Simulation summary

Task: estimate the HSE06+D3(BJ) result for a Se vacancy with added H near the interface of amorphous HfO2 on monolayer WSe2 (1.6 Å into the monolayer WSe2 from interface 1) (remark: one site in one model; this method missed its lab check).
Answer: transition level above valence band of monolayer WSe2 (0/-1) 1.09 eV and transition level above valence band of monolayer WSe2 (-1/-2) 1.73 eV